Calculations on rhombohedral Pb$_{4}$SSe$_{2}$Te (space group R3m, #160) with PBE0 yield a calculated energy band gap of 1.44 eV.